Computed values

When the complex formed by an indium-for-gallium substitution and a manganese-for-gallium substitution in wurtzite GaN in P6_3mc (charge +2, spin 1, about C1 symmetry, nucleus: Mn with 4 N at 1.78 to 1.82 Å, part of the defect and with the most spin) is calculated with HSE06 hybrid DFT (remark: transition-metal guests' couplings missed their lab check; the orbital term is left out, and may be large), the isotropic ⁵⁵Mn hyperfine coupling a is -70.9 MHz and the axial ⁵⁵Mn hyperfine coupling b (A∥ = a + 2b) is 2.12 MHz.

When a manganese-for-lanthanum substitution in A-La2O3 (charge +1, spin 3/2, about Cs symmetry, nucleus: Mn with 4 O at 1.76 to 1.83 Å, part of the defect and with the most spin) is calculated with DD-PBE0 on HSE06 geometries (remark: transition-metal guests' couplings missed their lab check; this charge is never the stable one; the orbital term is left out, and may be large), the isotropic ⁵⁵Mn hyperfine coupling a is -112 MHz and the axial ⁵⁵Mn hyperfine coupling b (A∥ = a + 2b) is -9.93 MHz.